At the r2SCAN level, Ba5 O1 S1 Sb2 [P4/mmm] shows an atomic volume of 36.7 Å³ per atom.
According to r2SCAN, Ag3 Ge1 S4 [Pmn21] (+1% strain applied along the [001] axis) has an atomic volume of 22.3 Å³ per atom.